Simulation summary

1. NbMoSe2Te2 (space group P3m1): PBE+D3(BJ) atomic volume 22.5 Å3/atom